{"compound": "Cu2CdGeTe4(001) on top of LaCuO2(01-12)", "method": "r²SCAN+rVV10 with HSE06 band edges", "valence band discontinuity ΔE_v (positive if higher in Cu2CdGeTe4) [eV]": 1.60, "conduction band discontinuity ΔE_c (positive if higher in Cu2CdGeTe4) [eV]": -1.69}